Computed values

[RPBE ΔSCF on r²SCAN+rVV10 geometries] pristine Co(0001), surface Co atom (bonded to 9 Co, and to Cl and Mo of the adsorbate; 0.2 Å above the adsorbate-free surface's top heavy atom) beside the adsorbed product of the step MoO2Cl2 → MoOCl2* + O*, coverage 1.19 × 10¹⁴ cm⁻² (remark: its lab check passed, but had no case like this; the product may have lower forms; about the mean of a spin-split line): Co 2p3/2 BE shift from the substrate signal = -0.14 eV